Computed values

Calculations on T′-Pr2CuO4 with r2SCAN meta-GGA yield a nearest neighbours (Cu–O) of 1.99 Å and a nearest neighbours (Pr–O) of 2.35 Å.